Simulation summary

TlCaCrCl6 [P-31c]
functional: r2SCAN+U+rVV10
number of 6s electrons per thallium atom in filled states: 2.0
barycentre of the filled part of the Tl 6s band referenced to the valence band edge Ev: -2.86 eV
number of 6p electrons per thallium atom in filled states: 0.7
number of 3d electrons per chromium atom in filled states: 4.4
barycentre of the filled part of the Cr 3d band referenced to the valence band edge Ev: -2.46 eV
number of 3p electrons per chlorine atom in filled states: 5.5

RbCeTiSe4 [P21/m]
functional: r2SCAN+rVV10
Ti–Se nearest-neighbor distance: 2.35 Å
Ce–Se nearest-neighbor distance: 3.02 Å
Rb–Se nearest-neighbor distance: 3.38 Å